We ran r2SCAN+rVV10 on HfCl4 adsorbed on hydroxylated rutile SnO$_{2}$(110) carrying 4.7 terminal OH per nm² and 4.7 bridging OH per nm² (1.29 nm² cell) (remark: not checked against measurements; sensitive to the slab's thickness) and found that its energy change on adsorption of the intact molecule (negative if bound) is -1.91 eV.
We ran rev-vdW-DF2//r2SCAN+rVV10 on bis(acetylacetonato)dioxomolybdenum adsorbed on a full inhibitor layer of aniline (bound by aniline → C6H6N* + ½ H2; 4.5 per nm²), less one molecule per cell, on bare TiN(100) (1.78 nm² cell) (remark: not checked against measurements; it binds more strongly between the inhibitors; its electronic state is in doubt) and found that its energy change on adsorption of the intact molecule (negative if bound) is -0.76 eV.
When HfCl4 adsorbed on a full inhibitor layer of phenylphosphonic acid (bound by PhPO3H2 + OH* → PC6H5O3* + H* + H2O; 3.3 per nm²), less one molecule per cell, on amorphous HfO2 with 6.7 OH per nm² (1.19 nm² cell) is calculated with ωB97M-V//r2SCAN+rVV10 (remark: not checked against measurements; includes a rearrangement of the surface; one patch of a glass that a learned potential made), the energy change on adsorption of the intact molecule (negative if bound) is -1.80 eV.
We ran optB88-vdW//r2SCAN+rVV10 on tris(acetylacetonato)ruthenium adsorbed on a full inhibitor layer of butanethiol (bound by BuSH → C4H9S* + ½ H2; 5.7 per nm²), less one molecule per cell, on Ru (0001), bare (1.57 nm² cell) (remark: not checked against measurements) and found that its energy change on adsorption of the intact molecule (negative if bound) is -1.34 eV.
When bis(ethylbenzene)molybdenum adsorbed on a full inhibitor layer of butanethiol (bound by BuSH → C4H9S* + ½ H2; 6.1 per nm²), less one molecule per cell, on W (110), bare (1.48 nm² cell) is calculated with r2SCAN+rVV10 (remark: not checked against measurements; a structure isn't fully relaxed; the reference layer relaxed to a lower form), the energy change on adsorption of the intact molecule (negative if bound) is -0.62 eV.
We ran optB88-vdW//r2SCAN+rVV10 on MoO2Cl2 adsorbed on a full inhibitor layer of butylsilane (bound by SiH3(nBu) + H* → SiC4H11* + H2; 2.7 per nm²), less one molecule per cell, on a-Al$_{2}$O$_{3}$ (7.2 OH/nm²) (1.11 nm² cell) (remark: not checked against measurements; one patch of a glass that a learned potential made; the slab has a lower form) and found that its energy change on adsorption of the intact molecule (negative if bound) is -0.72 eV.
When MoCl5 adsorbed on a full inhibitor layer of butanethiol (bound by BuSH → C4H9S* + ½ H2; 5.4 per nm²), less one molecule per cell, on Pt (111), bare (1.67 nm² cell) is calculated with r2SCAN+rVV10 (remark: not checked against measurements; the inhibitors move aside, over an unknown barrier), the energy change on adsorption of the intact molecule (negative if bound) is -1.73 eV.
When dicarbonyl(cyclopentadienyl)(ethyl)ruthenium adsorbed on a full inhibitor layer of acetic acid (bound by AcOH + OH* → C2H3O2* + H2O; 3.4 per nm²), less one molecule per cell, on a-SiO$_{2}$ (4.1 OH/nm²) (1.45 nm² cell) is calculated with r2SCAN+rVV10 (remark: not checked against measurements; one patch of a glass that a learned potential made; the slab has a lower form), the energy change on adsorption of the intact molecule (negative if bound) is -0.75 eV.